Computed values

| Formula | Symmetry | System | Functional | Electron affinity [eV] |
|---|---|---|---|---|
| RbRuF6 | R-3m | (11-20) surface, 7.8 Å film | DFT-r2SCAN | 6.4 |
| Rb₂AgAuH₆ | I4/mmm | (100) surface, film 8.7 angstroms in thickness | DFT (LDA) | 2.3 |